LDA gives the (010) surface plane of ordered GeS₀.₅Te₀.₅ in Cm (film 4.0 angstroms in thickness) an ionisation energy of 4.94 eV. HSE06 gives the (100) surface plane of LaCuOSe (lanthanum copper oxyselenide) in P4/nmm (film 4.0 angstroms in thickness) an ionisation energy of 4.55 eV. HSE06+D3(BJ) predicts that the (001) surface of MgO in Fm-3m (17.0 Å film) has an ionisation energy of 6.38 eV. In the lab, MgO (Fm-3m) shows an ionisation energy of 9.1 eV (UPS). PBE+D3(BJ) predicts that an isolated sheet of WTeS in C2/m (N = 2 layers) has an ionisation energy of 4.64 eV.